Simulation summary

Compound & Symmetry & Method & Remark & Mean electron mass [m_e] \\
\hline
CsNaLiSb & R3m, rhombohedral & PBEsol & doubtful: the gap is so narrow that the bands may be inverted & 0.11 \\
KNbO$_2$ & R3m, rhombohedral & PBEsol & doubtful & 0.69 \\